DFT results

Sn2GePb9 (P3m1) was studied in LDA (remark: without LO-TO splitting), where its ω_max(Γ) equals 182 cm-1.

rhombohedral ZnY2GeO6 (R3) was studied in HISS+SOC, where its B0 equals 137 GPa.

Within LDA, triclinic Zn3MgCd2S6 (P1) (remark: doubtful: it includes the strain energy of another functional's geometry) is found to have a formation energy from the elements of -0.98 eV per atom.

Within PBEsol, Fr2PdH6 (Fm-3m) (at 3 GPa) is found to have a lowest zone-centre optic mode frequency (negative when imaginary) of 55.31 cm-1, a mean high-frequency relative permittivity of 3.383, a mean long-wavelength refractive index of 1.839 and a double refraction (ne − no) of 0.000.

Within r²SCAN, tetragonal Al6CuRh (P4/mmm) is found to have a DOS within ~0.2 eV of EF of 0.381 states/eV per atom.

Within SOGGA, cubic GaRhCuTi (F-43m) is found to have a volume per atom of 13.5 Å³/atom.

trigonal Al3Cu4Ir (P3m1) was studied in AM05, where its calculated bandgap energy equals 0.00 eV.

cubic ordered InAs0.25P0.75 (Pm-3m) (uniaxial strain ε = -1% along [110]) was studied in OFR2, where its volume per atom equals 21.0 Å³/atom.

trigonal AlSbSiSe (P3m1) was studied in r2SCAN+D3(BJ), where its calculated density equals 3.937 g/cm³, its average nearest-neighbor distance ⟨dNN⟩ equals 2.465 Å, its lattice parameter a equals 3.894 Å and its Sb-site bond length averaged over the 3 nearest neighbours equals 2.571 Å.

SrAl4O7 (C2/c) (+2% uniaxial strain along [010]) was studied in DD-r2SCANH, where its calculated minimum direct band gap equals 7.588 eV. As measured, SrAl4O7 (C2/c) has an optical gap of 5.11 eV (powder, doped with 15% Dy3+, combustion synthesis, UV absorption).

trigonal KCsSeF6 (P312) was studied in PBEsol, where its formation energy from the elements equals -2.28 eV per atom.

Within LDA, IrB2 (P63/mmc) is found to have a volume per atom of 9.3 Å³/atom.